Calculated properties

crystal & system & functional & remark & d$_{max}$(Ti-I) within the adsorbate [Å] \\
\hline
TiI4 adsorbed on Al-terminated γ-TiAl(110) precovered with 6.6 C2H5 per nm² & surface cell area 1.37 nm² & rev-vdW-DF2 & the surface itself rearranges; the program warned about an electronic state; may include a further rebuilding of the surface & 2.57 \\